## Sr2Ag2Al (space group Immm)
MS-B86bl results
energy of formation: -0.28 eV per atom

## indium(III) oxide (In2O3) (space group C2/m), -3% uniaxial strain along [100]
HSE06 results
computed band gap: 2.22 eV
experiment: In2O3 (Ia-3): optical gap = 3.75 eV (undoped)

## BaCaAg2Zn2 (space group P-3m1)
PBEsol results
density of states within about 0.2 eV of the Fermi level: 0.612 states/eV per atom
shear modulus (Hill average): 13.97 GPa
Young's modulus (Hill average): 37.76 GPa
elastic constant C11: 72.58 GPa
elastic constant C12: 39.96 GPa
elastic constant C13: 30.59 GPa

## Li3ClI2 (space group Imm2), -0.75% biaxial strain in the (001) plane
PBEsol results
lowest optical phonon at the zone centre (negative if imaginary): 40.44 cm⁻¹
mean electronic relative permittivity: 3.143
long-wavelength refractive index (mean over directions): 1.773

## Sr4CaO5 (space group I4/m)
r2SCAN+D3(BJ) results
energy of formation: -3.08 eV per atom

## BaPdO3 (space group P6_3mc)
LDA results
computed band gap: 1.55 eV

## In7P2Sb5 (space group R3m)
HSE06 results
computed band gap: 0.00 eV

## LuIn2Ga2N5 (space group Imm2)
PET-MAD-S 1.6+D3(BJ) (machine-learned potential) results
bulk modulus: 154 GPa